Calculated properties

Q: What does HSE06 (partly with r²SCAN force constants) + T-matrix and Boltzmann transport give for a Zn interstitial defect in β-Si3N4 (neutral charge state, defect density 1×10²⁰ cm⁻³) (remark: the same calculation in r2SCAN missed its lab check; this method makes the pure crystal's conductivity far too high; rough, as an atom is too loosely held to be harmonic)?
A: The lattice thermal conductivity at 300 K (perpendicular to c) is 83.5 W/(m K) and the lattice thermal conductivity at 300 K (along c) is 183 W/(m K).

Task: estimate the HSE06 ΔSCF on r²SCAN geometries result for Y on Ge's site next to a vacancy of O in α-quartz GeO2 [P3121] (charge +1, atom: O with 1 Ge at 1.71 Å and 1 Y at 2.07 Å, 2.1 Å from the defect) (remark: such values missed their lab check).
Answer: core-level O 1s binding-energy shift (relative to the perfect crystal) -1.15 eV